[Ge(C2H4NO2)(OH)3(H2O)] dissolved in water, distorted octahedral, singlet, ligand bound by 1 amine N and 1 carboxyl O; ligand, in any protonation state: glycinate / B3LYP-D4/C-PCM with no outer waters / O-H bond length of the most positive H 0.972 Å / zero-point energy 359.1 kJ/mol / coordination number of Ge 6
[Ir(H2O)6]³⁺ dissolved in water, octahedral coordination, spin singlet / B3LYP-D4/C-PCM with no outer waters / O-H bond length of the most positive H 0.976 Å / zero-point energy 412.2 kJ/mol / harmonic wavenumber of the symmetric stretch of the bonds to Ir 523 cm-1 / coordination number of Ir 6
[Pb(HPO4)(H2O)3] dissolved in water, distorted pyramidal, with the ion at the apex, singlet, ligand bound by 1 phosphoryl O, protonated at phosphoryl O; ligand, in any protonation state: phosphate / B3LYP-D4/C-PCM with no outer waters / O-H bond length of the most positive H 0.972 Å / zero-point energy 266.2 kJ/mol / coordination number of Pb 4
aqueous-phase [Ni(C7H5O2)(H2O)5]+, octahedral, triplet, ligand bound by 1 carboxyl O; ligand, in any protonation state: benzoate / B3LYP-D4/C-PCM with no outer waters / O-H bond length of the most positive H 0.971 Å / zero-point energy 598.7 kJ/mol / coordination number of Ni 6